Calculated properties

compound, symmetry, case, theory, remark, result
the reaction CH3CH2CH2* → CH3CHCH2* + H* on N/Ti-terminated TiN(100), -, -, rev-vdW-DF2, not checked against measurements, reaction energy (each species adsorbed separately) 0.72 eV
the aqueous half-reaction [Fe(C6H5O7)(H2O)3] + e⁻ ⇌ [Fe(C6H5O7)(H2O)3]⁻, -, "ligand, in any protonation state: citrate", LC-ωPBE-D3(BJ)/SMD//B3LYP-D4 with no outer waters and a literature proton hydration energy, the same calculation in ωB97M-V/SMD missed its lab check; the method's mean absolute error on like measurements is 0.44 V, standard reduction potential vs SHE 0.72 V
C_i (within the layer) in free-standing single-layer InSe, -, -, dielectric-dependent range-separated hybrid r2SCAN, such values missed their lab check, transition level above valence band (-1/-2) 3.04 eV; transition level below conduction band (-1/-2) 0.14 eV; transition level relative to the vacuum level (-1/-2) -3.91 eV
the aqueous cleavage of the Ti-O bond of TiF3-OTi(OH)3 (a cluster model of TiO2) by HF2⁻, -, "3 further explicit waters, etchant at 1 mol/L, a path on which the metal first binds the new group", ωB97M-V/SMD//B3LYP-D4, "this method missed its lab check; the metal has fewer neighbors than in many solids, so may react far more easily than its film; the metal may hold too few waters; ωB97M-V's barriers on metals are below measured ones; forms with a further bridge, which can be much lower, were left out", gas-phase electronic part of the Gibbs energy barrier at 25 °C -1.8 kJ/mol; continuum solvation part of the Gibbs energy barrier at 25 °C 40.4 kJ/mol; zero-point part of the Gibbs energy barrier at 25 °C 1.0 kJ/mol; thermal enthalpy part of the Gibbs energy barrier at 25 °C -3.3 kJ/mol; entropic (-TΔS) part of the Gibbs energy barrier at 25 °C 8.1 kJ/mol
amorphous ternary oxide containing indium and zinc in a mole ratio of 1 to 2, -, "O atom (bonded to 1 In and 3 Zn at 1.91 to 2.09 Å), quenched structure 2, no defects", LAK on r2SCAN geometries, such values missed their lab check; a learned potential made the glass, quadrupole coupling C_Q of ¹⁷O 2.32 MHz
amorphous In-Ga oxide (In:Ga = 1:5), -, "Ga atom (neighbours O at 1.88, 1.89, 1.90, 1.95 and 2.01 Å; nearest metal Ga at 2.83 Å; 4.64 Å from the defect) at interstitial H (charge 0; as a hydroxyl; nearest metals Ga at 2.1 Å, Ga at 2.4 Å, In at 2.7 Å, Ga at 2.7 Å and Ga at 3.3 Å)", HSE06 on r2SCAN geometries, not checked against measurements; a learned potential made the glass; this method's Ga and In couplings were 30 to 70% too small in two measured radicals; the isotropic part lacks core polarization; this form is never the stable one in HSE06, isotropic ⁶⁹Ga hyperfine coupling 96.0 MHz; principal ⁶⁹Ga hyperfine value (smallest in size) 93.0 MHz; principal ⁶⁹Ga hyperfine value (middle in size) 93.0 MHz; principal ⁶⁹Ga hyperfine value (largest in size) 103 MHz
gas-phase dissociation BMe2(OH2) → BMe(OH2) + CH3, -, -, PBE0-D3(BJ)//ωB97X-D3(BJ), "not checked against measurements; a ligand is only loosely held, with no true bond", bond dissociation energy at 0 K 3.45 eV
gaseous W(NH2), -, name: amidotungsten, ωB97M-V//ωB97X-D3(BJ), not checked against measurements, anion vertical detachment energy 1.02 eV
bcc W Σ5 (310)[001] symmetrical tilt grain boundary with B impurity, -, "lowest-energy site, one solute atom per 0.79 nm²", r²SCAN, -, shortest B-W distance from the solute 2.28 Å; Bader charge of the B solute -1.19 e; Voronoi volume of the B solute 11.0 Å³
reaction MoH2(EtCp)2(g) + 28/3 O3(g) → Mo(s) + 14 CO2(g) + 10 H2(g), -, -, RPBE//rev-vdW-DF2, "this method missed its lab check, putting depositions too far uphill", electronic reaction energy -67.79 eV; reaction free energy with each gas at 1 bar (200 °C) -77.30 eV; reaction free energy with each gas at 1 bar (300 °C) -79.01 eV; reaction free energy with each gas at 1 bar (400 °C) -80.74 eV
gas-phase reaction Zr(vinyl)4 → ZrH(vinyl)3 + C2H2, -, -, transition-state theory on PBE0-D3(BJ)//ωB97M-V, not checked against measurements; the saddle lies below the separated products, log10 of the high-pressure rate constant in s⁻¹ (200 °C) -5.8; log10 of the high-pressure rate constant in s⁻¹ (300 °C) -2.5; log10 of the high-pressure rate constant in s⁻¹ (400 °C) -0.2
a-In–Ga–Zn–O with cation ratio In:Ga:Zn = 3:1:2, -, "In atom (neighbours O at 2.09, 2.11, 2.12, 2.15 and 2.20 Å; nearest metal Zn at 3.01 Å; 2.45 Å from the defect) at an O vacancy (charge +2; the missing O was bonded to 2 In and 1 Ga; nearest metals In at 2.2 Å, In at 2.5 Å, Ga at 3.0 Å, Ga at 3.1 Å and In at 3.3 Å)", r²SCAN, "such values missed their lab check, which had only other elements; a learned potential made the glass; includes a lasting rearrangement of the glass", quadrupole coupling C_Q of ¹¹⁵In 283 MHz; field-gradient asymmetry η 0.73
diamond cubic Si, No. 227, "chlorine interstitial (Cl_i), growth conditions chosen to minimise the dopant's formation energy, Cl chemical potential -1.8 eV referenced to the element", r2SCAN with HSE06 band edges, a lower state may be missing; not checked against measurements, formation energy with Fermi level at valence band top (charge +1) 3.31 eV; formation energy with Fermi level in mid gap 3.89 eV
Rh(111) with adsorbed RuO4 and no other surface species or termination layer, -, "undissociated, 1.01 molecules/nm²", r2SCAN+rVV10, "partly dissociated, with a bond stretched by over 18%; at best metastable, as a reacted form is lower in r2SCAN+rVV10", net Bader charge on the adsorbate -1.58 e; work function change on adsorption 0.43 eV
bixbyite In2O3, Ia-3, "vacancy of In next to a vacancy of O, charge 0, spin 1/2, on the In site with 6 O at a mean 2.19 Å, about C1 symmetry, nucleus: O with 3 In at 2.17 to 2.28 Å, with the most spin", HSE, this charge is never the stable one, isotropic ¹⁷O hyperfine coupling a -52.0 MHz; axial ¹⁷O hyperfine coupling b (A∥ = a + 2b) -132 MHz; quadrupole coupling eQVzz/h of ¹⁷O -13.5 MHz; field-gradient asymmetry η 0.09; net spin on the atom (in its Voronoi cell) 0.905 electrons; net s spin on the atom (in its PAW sphere) 0.013 electrons
Ta(NH3)Cp(CO) adsorbed on N-terminated ε-TaN(10-11), -, -, rev-vdW-DF2, -, longest Ta-C bond length within the adsorbate 2.48 Å; C-O bond length within the adsorbate 1.35 Å; Ta-N bond length within the adsorbate 2.30 Å
"monoclinic HfO2, space group P21/c, doped with barium (3.12% of cation sites) and containing 1.56% compensating oxygen vacancies", -, "+2% biaxial strain relative to the polar phase's (111) plane, lowest-energy orientation for this phase, one Hf31BaO63 SQS cell", r²SCAN, not checked against measurements, shortest edge of the pseudocubic cell 4.961 Å; middle edge of the pseudocubic cell 5.142 Å; longest edge of the pseudocubic cell 5.320 Å
alpha-quartz GeO2, -, "oxygen divacancy (VO–VO), charge +1, spin 1/2, about C1 symmetry, nucleus: Ge with 4 O at 1.70 to 1.92 Å, part of the defect, 4.74 Å from the atom with the most spin", HSE, this charge is never the stable one; the isotropic part lacks core polarization, isotropic ⁷³Ge hyperfine coupling a 0.03 MHz; axial ⁷³Ge hyperfine coupling b (A∥ = a + 2b) -0.03 MHz
gas-phase electron-impact dissociative ionization SeCl(SH) + e⁻ → Cl⁺ + Se(SH) + 2e⁻, -, -, r2SCAN-D4//ωB97X-D3(BJ), not checked against measurements, thermochemical threshold energy at 0 K 15.43 eV
dissociation of adsorbed CH2CCHC(CH2)OH into adsorbed CH2CCHC(CH2)O and an adsorbed H atom on Si-terminated PtSi(011) (axes b < a < c), -, -, optB88-vdW//rev-vdW-DF2, not checked against measurements, reaction energy (each species adsorbed separately) -0.81 eV
cluster of 2 Ag atoms on Ir(111), -, "most stable structure located, not reacted with the substrate", GGA-PBEsol, the same calculation in r2SCAN+rVV10 missed its lab check, binding energy per atom against isolated adatoms (positive if bound) 0.05 eV; energy to detach one atom as an isolated adatom 0.10 eV; energy per atom relative to the bulk metal 0.18 eV; binding energy per atom against free atoms (positive if bound) 2.91 eV
gas-phase reaction Ru(iPr-amd)3 → Ru(iPr-amd)2 + iPr-amd, -, "iPr-amd: N,N'-diisopropylacetamidinato", a collision-limit estimate on r2SCAN-D4//PBE0-D3(BJ), not checked against measurements, log10 of an upper bound on the high-pressure rate constant in s⁻¹ (200 °C) -10.1; log10 of an upper bound on the high-pressure rate constant in s⁻¹ (300 °C) -4.3; log10 of an upper bound on the high-pressure rate constant in s⁻¹ (400 °C) -0.3
am-InGaZnO4 with a surface OH concentration of 6.9 per nm², -, "surface Ga atom (bonded to H and 3 O; 1.0 Å below the adsorbate-free surface's top heavy atom) beside reacted SiH(NMe2)3 (split into C6H18N3Si (on O) and H (on Ga)), adsorbed at an areal density of 0.86/nm²", PBEsol ΔSCF on r2SCAN+rVV10 geometries, "its lab check passed, but had no case like this; one small patch, and a learned potential made the glass; the surface is metastable, as it has a lower form; other products may be lower", core-level Ga 2p3/2 binding-energy shift (relative to the substrate's own line) 0.27 eV
the reaction SiClF* → SiCl* + F* on Si/Ti-terminated Ti5Si3(0001), -, -, rev-vdW-DF2, "the program warned about an electronic state; the barrier may be too low, as DFT didn't follow the whole path", F-Si distance in the transition state (breaking bond) 2.50 Å; magnitude of the transition state's imaginary frequency (rigid slab) 109 cm-1; net Bader charge on the adsorbate in the transition state -1.17 e; zero-point correction to the forward barrier -0.02 eV
gaseous Sn(NMe2)3, -, name: tris(dimethylamido)tin, binary-encounter-Bethe (BEB) theory on Hartree-Fock orbitals with an ωB97M-V threshold, not checked against measurements, total electron-impact ionization cross section at 8 eV 0.196 Å²; total electron-impact ionization cross section at 10 eV 0.820 Å²; total electron-impact ionization cross section at 12 eV 1.91 Å²; total electron-impact ionization cross section at 15 eV 4.19 Å²; total electron-impact ionization cross section at 20 eV 9.83 Å²; total electron-impact ionization cross section at 30 eV 18.4 Å²
electron-attachment-induced ligand dissociation of gaseous ZnCl2(py) into ZnCl2⁻ and py, -, py: pyridine, ωB97M-V//ωB97X-D3(BJ), not checked against measurements, thermochemical threshold energy at 0 K -0.01 eV
"P_Mo in Mo3Si(110) (Si-terminated, site depth 4.1 Å)", -, -, r2SCAN+rVV10 on rescaled rev-vdW-DF2 geometries, the same calculation in rev-vdW-DF2 missed its lab check on pure metals, "substitution energy (P taken from gaseous PH3 minus 3/2 H2, Mo returned to solid Mo) 1.00 eV"
aqueous cleavage of the Si-F bond of Si(OSiH3)3-F (a cluster model of fluorinated SiO2) by water, -, "3 additional explicit water molecules, pure water, associative mechanism", LC-ωPBE-D3(BJ)/SMD//B3LYP-D4, this method missed its lab check; the change with temperature is unreliable, "log10 of the Eyring rate per bond in s⁻¹ (80 °C, in pure water) 1.7; log10 of the Eyring rate per bond in s⁻¹ (160 °C, in pure water) 1.9"
"(010) surface of fluorinated β-Ga2O3, 11.6 F atoms/nm²", -, "reaction Ga(hfac)3* → Ga vacancy + Ga(hfac)3(g) at a top Ga atom (originally bonded to 3 F and 2 O), in-plane supercell area: 1.37 nm2", r2SCAN+rVV10, "not checked against measurements; a state may be metastable; crowded by its periodic images; the surface is metastable, as it has a lower form", desorption energy of the etch product 3.09 eV
HfF4(100) with one added HfF4 unit, -, "reaction Hf* + 4 F* + TMEDA(g) → HfF4(TMEDA)(g) (TMEDA = tetramethylethylenediamine) at the added Hf atom (originally bonded to 6 F), in-plane supercell area: 1.52 nm2", RPBE//r2SCAN+rVV10, not checked against measurements, overall reaction energy per atom removed -1.11 eV
gaseous GaH2I, -, name: dihydridoiodogallium, ωB97X-D3(BJ), -, Hirshfeld charge on the Ga atom 0.39 e; Hirshfeld charge on each H atom -0.11 e; Hirshfeld charge on the I atom -0.17 e
transition state of the gas-phase reaction HfCpCl3 + SiH3NHSiH3 → Hf(N(SiH3)2)Cl3 + CpH, -, singlet path; second reactant: a molecular model of an imide bridge; surface modeled: silicon nitride, ωB97X-D3(BJ), "another of the model's groups binds in the highest saddle, which may lie too low", magnitude of the imaginary frequency 1279 cm-1; Hf-Si distance (additional bond between the two reactants) 2.95 Å; Hf-Si Mayer bond order (additional bond between the two reactants) 0.21; Hf-H distance (additional bond between the two reactants) 2.47 Å; Hf-H Mayer bond order (additional bond between the two reactants) 0.15; total Hirshfeld charge on the first reactant's atoms -0.02 e